Simulation summary

adsorbed NH3 on the (0001) surface of cobalt (surface cell area 0.85 nm²) was studied in r2SCAN+rVV10//rev-vdW-DF2 (remark: not checked against measurements), where its mean adsorption energy per adsorbate (negative if bound) (1.2 per nm²) equals -0.97 eV, its mean adsorption energy per adsorbate (negative if bound) (2.4 per nm²) equals -0.86 eV, its mean adsorption energy per adsorbate (negative if bound) (3.5 per nm²) equals -0.78 eV, its mean adsorption energy per adsorbate (negative if bound) (4.7 per nm²) equals -0.67 eV and its mean adsorption energy per adsorbate (negative if bound) (5.9 per nm²) equals -0.57 eV.

Within rev-vdW-DF2, an adlayer of N(CH3)3 on Ir(111) (1.03 nm² cell) is found to have a mean adsorption energy per adsorbate (negative if bound) (1.0 per nm²) of -1.42 eV, a mean adsorption energy per adsorbate (negative if bound) (1.9 per nm²) of -1.19 eV, a mean adsorption energy per adsorbate (negative if bound) (2.9 per nm²) of -0.98 eV and a mean adsorption energy per adsorbate (negative if bound) (3.9 per nm²) of -0.77 eV.